DFT results

- Be₄CuLi (P6₃mc): DFT-r2SCAN calculated band gap 0.00 eV
- Li2ZnO2 (P-4m2): DFT-HSE06 calculated least direct gap 4.44 eV, density 3.91 g/cm³